First-principles data

[r²SCAN+U+rVV10] RbCuCoBr5 in C2/c: Cu quadrupolar coupling constant C_Q (absolute value) = 57.9 MHz, highest nuclear quadrupole resonance frequency of copper = 29.0 MHz, zz component of the Co electric-field-gradient tensor in its principal axis system = -2.01 ×10²¹ V/m², asymmetry parameter of the electric field gradient at Co = 0.56, Co quadrupolar coupling constant C_Q (absolute value) = 20.4 MHz, highest nuclear quadrupole resonance frequency of cobalt = 4.23 MHz
[r²SCAN+rVV10] Cs6H2BrF3 in C2/m: Br quadrupolar coupling constant C_Q (absolute value) = 8.01 MHz, highest nuclear quadrupole resonance frequency of bromine = 4.29 MHz
[r2SCAN meta-GGA] LuEuSi₄N₇ in P6₃mc: Lu quadrupolar coupling constant C_Q (absolute value) = 207 MHz, highest nuclear quadrupole resonance frequency of lutetium = 44.4 MHz
[r2SCAN meta-GGA] petedunnite (ZnCaSi₂O₆): Zn quadrupolar coupling constant C_Q (absolute value) = 3.88 MHz, highest nuclear quadrupole resonance frequency of zinc = 1.06 MHz, zz component of the Si electric-field-gradient tensor in its principal axis system = -4.47 ×10²¹ V/m², asymmetry parameter of the electric field gradient at Si = 0.51
[r2SCAN meta-GGA] CaZn₂O₁₀P₂ in Pbcn: Zn quadrupolar coupling constant C_Q (absolute value) = 9.94 MHz, highest nuclear quadrupole resonance frequency of zinc = 2.78 MHz, zz component of the P electric-field-gradient tensor in its principal axis system = -2.06 ×10²¹ V/m², asymmetry parameter of the electric field gradient at P = 0.93
[r²SCAN+rVV10] Pt₄SrBa₂Sb₃ in P4̄m2: Sr quadrupolar coupling constant C_Q (absolute value) = 69.1 MHz, highest nuclear quadrupole resonance frequency of strontium = 11.5 MHz
[r2SCAN meta-GGA] Ga₂CaP₂ in R3̄m: Ga quadrupolar coupling constant C_Q (absolute value) = 26.6 MHz, highest nuclear quadrupole resonance frequency of gallium = 13.3 MHz, zz component of the P electric-field-gradient tensor in its principal axis system = -3.47 ×10²¹ V/m², asymmetry parameter of the electric field gradient at P = 0.00
[r2SCAN meta-GGA] Sc2Ir3Zn in P-3m1: Zn quadrupolar coupling constant C_Q (absolute value) = 2.73 MHz, highest nuclear quadrupole resonance frequency of zinc = 0.818 MHz
[r2SCAN meta-GGA] GaCuLa₃ in P2₁/m: Ga quadrupolar coupling constant C_Q (absolute value) = 5.95 MHz, highest nuclear quadrupole resonance frequency of gallium = 3.16 MHz
[r²SCAN+U] CoLa₂NaO₆ in P2₁/c: La quadrupolar coupling constant C_Q (absolute value) = 46.5 MHz, highest nuclear quadrupole resonance frequency of lanthanum = 9.72 MHz, zz component of the Co electric-field-gradient tensor in its principal axis system = 16.4 ×10²¹ V/m², asymmetry parameter of the electric field gradient at Co = 0.29, Co quadrupolar coupling constant C_Q (absolute value) = 166 MHz, highest nuclear quadrupole resonance frequency of cobalt = 35.4 MHz
[r²SCAN+U] CoCs₂TeO₆ in C2/m: Co quadrupolar coupling constant C_Q (absolute value) = 121 MHz, highest nuclear quadrupole resonance frequency of cobalt = 23.5 MHz, zz component of the Te electric-field-gradient tensor in its principal axis system = -5.94 ×10²¹ V/m², asymmetry parameter of the electric field gradient at Te = 0.02
[r2SCAN meta-GGA] Hf2MnIr in P4/mmm: Mn quadrupolar coupling constant C_Q (absolute value) = 26.7 MHz, highest nuclear quadrupole resonance frequency of manganese = 8.02 MHz
[r²SCAN+U+rVV10] RbNaCuBr4 in P-1: Na quadrupolar coupling constant C_Q (absolute value) = 0.983 MHz, highest nuclear quadrupole resonance frequency of sodium = 0.546 MHz, zz component of the Cu electric-field-gradient tensor in its principal axis system = -12.3 ×10²¹ V/m², asymmetry parameter of the electric field gradient at Cu = 0.33, Cu quadrupolar coupling constant C_Q (absolute value) = 65.3 MHz, highest nuclear quadrupole resonance frequency of copper = 33.2 MHz
[r2SCAN meta-GGA] Ti₃ZnNa₂O₈ in R3m: Ti quadrupolar coupling constant C_Q (absolute value) = 28.0 MHz, highest nuclear quadrupole resonance frequency of titanium = 5.96 MHz
[r2SCAN meta-GGA] Li₂AlO₄B in P2₁/c: B quadrupolar coupling constant C_Q (absolute value) = 2.68 MHz, highest nuclear quadrupole resonance frequency of boron = 1.37 MHz
[r2SCAN meta-GGA] V₅B₂S in I4/mcm: S quadrupolar coupling constant C_Q (absolute value) = 5.56 MHz, highest nuclear quadrupole resonance frequency of sulfur = 2.78 MHz
[r2SCAN meta-GGA] GaZn₄Sc in P6/mmm: Zn quadrupolar coupling constant C_Q (absolute value) = 17.3 MHz, highest nuclear quadrupole resonance frequency of zinc = 5.18 MHz, zz component of the Ga electric-field-gradient tensor in its principal axis system = -7.10 ×10²¹ V/m², asymmetry parameter of the electric field gradient at Ga = 0.00, Ga quadrupolar coupling constant C_Q (absolute value) = 29.4 MHz, highest nuclear quadrupole resonance frequency of gallium = 14.7 MHz
[r²SCAN+rVV10] Cd₂RbCs₂Cl₇ in I4/mmm: Rb quadrupolar coupling constant C_Q (absolute value) = 1.58 MHz, highest nuclear quadrupole resonance frequency of rubidium = 0.791 MHz, zz component of the Cd electric-field-gradient tensor in its principal axis system = -2.51 ×10²¹ V/m², asymmetry parameter of the electric field gradient at Cd = 0.00
[r2SCAN meta-GGA] CuRbS₄ in P2₁2₁2₁: Cu quadrupolar coupling constant C_Q (absolute value) = 14.9 MHz, highest nuclear quadrupole resonance frequency of copper = 7.75 MHz
[r2SCAN meta-GGA] LaOS in Cmce: O quadrupolar coupling constant C_Q (absolute value) = 0.524 MHz, highest nuclear quadrupole resonance frequency of oxygen = 0.151 MHz, zz component of the S electric-field-gradient tensor in its principal axis system = 25.8 ×10²¹ V/m², asymmetry parameter of the electric field gradient at S = 0.02, S quadrupolar coupling constant C_Q (absolute value) = 43.2 MHz, highest nuclear quadrupole resonance frequency of sulfur = 21.6 MHz
[r2SCAN meta-GGA] TaCoKS₃ in P2₁/m: Co quadrupolar coupling constant C_Q (absolute value) = 39.2 MHz, highest nuclear quadrupole resonance frequency of cobalt = 8.19 MHz, zz component of the Ta electric-field-gradient tensor in its principal axis system = -11.5 ×10²¹ V/m², asymmetry parameter of the electric field gradient at Ta = 0.27, Ta quadrupolar coupling constant C_Q (absolute value) = 878 MHz, highest nuclear quadrupole resonance frequency of tantalum = 187 MHz
[r²SCAN+U] Mo₂SrBa₃O₉ in P3̄m1: Mo quadrupolar coupling constant C_Q (absolute value) = 7.62 MHz, highest nuclear quadrupole resonance frequency of molybdenum = 2.29 MHz
[r2SCAN meta-GGA] In₂ZnSc in Cmcm: Zn quadrupolar coupling constant C_Q (absolute value) = 4.84 MHz, highest nuclear quadrupole resonance frequency of zinc = 1.29 MHz, zz component of the In electric-field-gradient tensor in its principal axis system = -6.70 ×10²¹ V/m², asymmetry parameter of the electric field gradient at In = 0.70, In quadrupolar coupling constant C_Q (absolute value) = 125 MHz, highest nuclear quadrupole resonance frequency of indium = 20.0 MHz
[r2SCAN meta-GGA] AlNi₄Ti₃ in P4/mmm: Al quadrupolar coupling constant C_Q (absolute value) = 0.826 MHz, highest nuclear quadrupole resonance frequency of aluminum = 0.248 MHz